First-principles data

Calculations on oxygen at an interstitial site (O_i) in W [Im-3m, No. 229] (p(O2) = 1 bar, compound formation neglected) with r2SCAN+rVV10 on rescaled r2SCAN geometries (remark: the same calculation in r2SCAN missed its lab check on heats of solution) yield a log10 of the solubility in O atoms per host atom (100 °C) of -15.6, a log10 of the solubility in O atoms per host atom (400 °C) of -10.5 and a log10 of the solubility in O atoms per host atom (800 °C) of -8.1.